{"compound": "Rb2K2CdBi2", "space_group": "R-3m", "method": "DFT-r2SCAN", "direction-averaged hole mass m_h (harmonic mean) [m0]": 1.292}
{"compound": "AuCuBi2O2Se2", "space_group": "P-4m2", "method": "LAK", "remark": "doubtful", "direction-averaged hole mass m_h (harmonic mean) [m0]": 0.570}
{"compound": "Cu3AgNb4O12", "space_group": "P1", "system": "pressure: 5 GPa", "method": "DFT-PBEsol", "direction-averaged hole mass m_h (harmonic mean) [m0]": 2.569}
{"compound": "C5H8N4O4", "space_group": "Cc", "system": "at 6 GPa", "method": "r2SCAN+D4", "direction-averaged hole mass m_h (harmonic mean) [m0]": 2.310}